## SrNb2Se4 [#19]
HSE06 results
calculated bandgap: 1.1 eV

## La3Ge5 [#63]
r2SCAN results
shear modulus: 33 GPa
Young's modulus E: 86 GPa

## SrMnO3 [Pm-3m]
HSE06 results
total magnetic moment per atom: 0.0 μB/atom

## Ta2SiB3 [#63]
r2SCAN results
total magnetic moment per atom: 0.0 μB/atom